Calculated properties

compound	system	functional	remark	result
regular C-C bond near the SiO2/4H-SiC interface (polar faces, model 4)	1.1 Å into the 4H-SiC from interface 1, the Si face, (0001), of 4H-SiC against SiO2, total charge 0, reaction: C-C + H2S → C-SH + H-C	HSE06	one path at one site in one model; an end point may not be fully relaxed; more than one step, with one saddle converged; not checked against measurements	forward activation energy 3.13 eV
SiO2/Si0.75Ge0.25(001) interface with the Si0.75Ge0.25 strained to Si	Si dangling bond (backed by two Si and one Ge, a model of the Pb1 centre) near the interface, 1.0 Å into the Si0.75Ge0.25 from interface 1, total charge 0, reaction: Si-H + NH3 → Si-NH2 + H2	r2SCAN	one path at one site in one model; the bonds that change differ from those named; an end point may not be fully relaxed; not checked against measurements	forward activation energy 1.89 eV; reverse energy barrier 1.72 eV; reaction energy 0.16 eV
non-defective In-O bond near the Al2O3-on-In0.5Ga0.5As(001) interface (cation-terminated)	0.5 Å into the amorphous Al2O3 from interface 1, the upper cation-terminated (001) face of In0.5Ga0.5As against Al2O3, total charge 0, reaction: among the atoms of In-O + HF, a step that breaks In-O and F-H and forms O-H	r2SCAN	one path at one site in one model; a more direct path may be much lower; not checked against measurements	forward activation energy 0.05 eV; reverse energy barrier 1.13 eV
near-interface dangling-bond defect on a Si atom bonded to three O atoms, in SiO2 on (001) silicon (model 2)	2.6 Å into the amorphous SiO2 from interface 1, total charge 0, reaction: Si-Cl + H2O → Si-OH + HCl	RPBE	one path at one site in one model; not checked against measurements	forward activation energy 1.25 eV; reverse energy barrier 1.84 eV; reaction energy -0.59 eV